Calculated properties

Within PBEsol, Au₃Sn₂Bi₂ in C2/m, monoclinic is found to have a DOS near E_F (about ±0.4 eV) of 0.400 states/eV per atom, a G_Hill of 17.48 GPa, a Hill Young's modulus E_H of 48.40 GPa and a Poisson's ratio (Hill) of 0.385.
Ga₂Te₅ in C2/m, monoclinic was studied in HSE06+D3, where its mean atomic volume equals 32.6 Å^3/atom.
Within r2SCAN, L21 VRu₂Ga is found to have a DOS near E_F (about ±0.4 eV) of 0.222 states/eV per atom.
Within LDA, a (100) slab of Ag₂GeSSe₂ in Cmc2₁, orthorhombic (slab thickness = 6.1 Å) (remark: doubtful: it includes the strain energy of another functional's geometry) is found to have a surface energy of 0.32 J/m^2.
A neutral Ni vacancy in Sr3Ni4Sb4 in I-42m (33-atom cell) was studied in PBEsol, where its DOS near E_F (about ±0.4 eV) equals 0.663 states/eV per atom.
antiperovskite La₃PbC was studied in HSE03, where its DOS near E_F (about ±0.4 eV) equals 0.456 states/eV per atom.
A film with its surfaces parallel to the (010) planes of Sc₆Zn₅Sn (parent-cubic {110} orientation, with a thickness of about 7 Å) was studied in PBEsol, where its cell length a equals 4.720 Å, its b-axis length equals 6.672 Å, its average nearest-neighbor distance ⟨d_NN⟩ equals 2.855 Å and its vertical height h between the lowest and highest atoms equals 4.822 Å.
Within HSE06, the (010) surface of LaCuO3 in Pbcm (19.0 Å film) is found to have an average nearest-neighbor distance ⟨d_NN⟩ of 1.938 Å, a film thickness measured between the outermost atomic centers of 16.87 Å and a shortest interatomic distance d_min of 1.790 Å.
Within PBEsol, ScTiNi in Pnma, orthorhombic is found to have a compression modulus of 114 GPa.
Within LDA, Rb2CdZn2S4 in C2/m is found to have an electron effective mass m* of 0.22 m_e.
Pd₂Pt₆In in Imm2, orthorhombic was studied in r2SCAN, where its mean nearest-neighbour (NN) distance of palladium for a coordination number of 12 equals 2.802 Å.
Pt4CoCuAl6 in I4/mmm was studied in r2SCAN, where its formation energy from the elements equals -0.79 eV per atom.